crystal, space group, functional, cell volume per atom [Å³/atom]
SnPt2S6, C2/m, r2SCAN+D3(BJ), 20.5